According to LAK on r²SCAN geometries, a Zn atom (bonded to 4 O at 1.91 to 2.10 Å) in amorphous In-Ga-Zn oxide (In:Ga:Zn = 1:2:1) (defect-free, quenched sample 4) (remark: such values missed their lab check; a learned potential made the glass) has a C_Q (e²qQ/h) of ⁶⁷Zn of -26.6 MHz.
At the HISS level, defect complex V_O + 2 H near the heterointerface of an amorphous SiO2 film on amorphous InGaZnO4 (0.3 Å into the amorphous SiO2 from interface 1) (remark: one site in one model; a nearby site is lower; a lower state of another sort isn't counted; the passivant doesn't stay bonded at the defect; its depth differs with its charge; not checked against measurements) shows an energy change on passivation, atoms exchanged with H2 molecules, Fermi level at midgap of amorphous InGaZnO4 (negative if exothermic) of -2.52 eV.
At the r²SCAN level, interstitial C at the Σ11 (113)[1-10] symmetric tilt grain boundary in L12 Al3Sc (most stable site, one solute atom per 1.11 nm²) shows a distance from the C solute to the nearest Al atom of 2.04 Å, a distance from the C solute to the nearest Sc atom of 2.20 Å, a Bader charge of the C solute of -3.22 e and a Voronoi volume of the C solute of 9.2 Å^3.
At the harmonic transition-state theory on RPBE//rev-vdW-DF2 level, the reaction cyclo[CH(SiH3)CHCHCHCH]* → (Cp)* + SiH3* on Si-terminated C54-TiSi2(111) (remark: the reactant is unbound in this method, so this means little) shows a log10 kf(200 °C) in s⁻¹ of 6.7, a log10 kf(300 °C) in s⁻¹ of 7.6 and a log10 kf(400 °C) in s⁻¹ of 8.3.
According to scalar-relativistic MP2, a neutral F atom interacting with a neutral Pb atom in vacuum (lowest electronic state found, relative to the separate atoms) (remark: not checked against measurements) has a two-body interaction energy at 0.8 Å separation of 229.4 eV.
At the PBEsol level, Li2Ca2Ta3O10 in I4/mmm (r2SCAN structure) shows a Sharvin conductance per unit area through the (001) plane of 0.0202 ×10¹⁵ S/m², a Sharvin conductance per unit area through the (100) plane of 0.225 ×10¹⁵ S/m², a Sharvin conductance per unit area through the (110) plane of 0.221 ×10¹⁵ S/m², a Sharvin conductance per unit area through the (101) plane of 0.223 ×10¹⁵ S/m² and a Sharvin conductance per unit area through the (111) plane of 0.220 ×10¹⁵ S/m².
At the r²SCAN+rVV10 level, the reaction Ga(CH3)3(g) → Ga(CH3)2* + CH3* (dissociative adsorption) at two top atoms that surface each other across a trough (bare Si and bare Si) on otherwise H-covered Si(110) (1.25 nm² cell) shows a ΔZPE_ads before reaction of 0.00 eV and a ZPE contribution to the overall reaction energy, from the separated reactants to the product of 0.05 eV.
According to ωB97M-V//ωB97X-D3(BJ), gaseous FeMe2 (name: dimethyliron) has a cation energy change on optimisation from the neutral molecule's geometry of -1.07 eV and a negative-ion energy change on relaxing from the neutral's geometry of -0.01 eV.
According to r²SCAN + Boltzmann transport with a constant mean free path, Zr5AgIn3 in P6_3/mcm (r2SCAN structure) (remark: this method missed its lab check; the bands' parts of the mean Hall coefficient nearly cancel, so unequal scattering could change even its sign; so anisotropic that a polycrystal's value can lie far from the mean) has an apparent carrier density 1/(e·abs(⟨RH⟩)) at 295 K of 2.63 ×10²² cm⁻³ and a Hall mobility per nm of mean free path at 295 K of 1.32 cm²/Vs.
At the r²SCAN+rVV10 level, a free-standing HfO2 slab (parent phase: tetragonal P42/nmc, orientation: (100), cation layers: 8) (indexed on a 3.6 × 3.6 × 5.2 Å cell, with 1 × (O replaced by 2 F) on each face per 37 Å² cell) (remark: not checked against measurements; it may have no barrier to the lower form; only metastable) shows a relaxation of the metal-layer spacing d_7,8 compared with the bulk crystal (first layer on the side with the higher vacuum energy level) of -19.6 %.
According to HSE06 on r²SCAN geometries, heavily doped Si (Fd-3m) with Al substituting for 1.85% of the host atoms (9.2×10²⁰ cm⁻³) (periodic array of neutral dopants, at the undoped r2SCAN lattice, no spin-orbit coupling) (remark: not checked against measurements) has an EV − EF (undoped host with the same number of holes in jellium) of 0.294 eV.
According to r²SCAN, O_i defect in amorphous In-Ga-Zn oxide, cation ratio In:Ga:Zn = 1:1:2 (charge -1, with O bonded to Zn at 2.03 Å, Zn at 2.11 Å, In at 2.22 Å) (remark: a learned potential made the glass) has a Bader effective charge of that O of -0.94 e.
At the rev-vdW-DF2 level, gaseous Ga(C14H26N3)(Me)2 (C14H26N3 has SMILES CC(C)(C)NCc1ccc(CNC(C)(C)C)[n-]1) (from the crystal with space group P-1, 2 formula units per primitive cell, hypothetical packing copied from the Al analogue) shows a permanent electric dipole moment (μ) of 2.23 D, a mean distance between bonded gallium and nitrogen atoms of 2.226 Å and a mean distance between bonded gallium and carbon atoms of 1.979 Å.
At the transition-state theory on r²SCAN+rVV10 level, the reaction MoOCl4 → MoOCl3* + Cl* at a full inhibitor layer of trimethoxy(propyl)silane (bound by Si(nPr)(OMe)3 → SiC5H13O2* + CH2O* + ½ H2; 2.0 per nm²), less one molecule per cell, on clean W(110) surface (1.48 nm² cell, gas at 10 Pa) (remark: not checked against measurements; an unconfirmed saddle; other bonds change too; the reference layer relaxed to a lower form; with estimated vibrations) shows a log₁₀ of the Arrhenius prefactor for the surface reaction starting from the adsorbed state, in s⁻¹, at 400 °C of 13.2 and a log10[k(400 °C)/s⁻¹] for the adsorbed precursor state reacting of 12.4.
At the r²SCAN+rVV10 level, isobutene adsorbed on hydroxylated α-Al2O3(0001), with 15.3 bridging OH per nm² (coverage 0.73 per nm², intact) shows a net charge of the adsorbed species by Bader partitioning of 0.02 e and a vacuum level shift upon adsorption of -0.02 eV.
At the HSE06 (partly with r²SCAN force constants) + T-matrix and Boltzmann transport level, Be on Zn's site in ZnInGaO4 in R3m (ordered model, neutral, 1e20 defects/cm³) (remark: the same calculation in r2SCAN missed its lab check; the real, disordered material conducts heat much less well) shows a mean phonon-defect scattering rate τ⁻¹ at 0.5 THz from the mass perturbation VM alone of 0.0035 ns⁻¹, a mean phonon-defect scattering rate τ⁻¹ at 1 THz from the mass perturbation VM alone of 0.055 ns⁻¹, a mean phonon-defect scattering rate τ⁻¹ at 1.5 THz from the mass perturbation VM alone of 0.27 ns⁻¹, a mean phonon-defect scattering rate τ⁻¹ at 2 THz from the mass perturbation VM alone of 0.87 ns⁻¹, a mean phonon-defect scattering rate τ⁻¹ at 3 THz from the mass perturbation VM alone of 8.8 ns⁻¹ and a mean phonon-defect scattering rate τ⁻¹ at 4 THz from the mass perturbation VM alone of 25 ns⁻¹.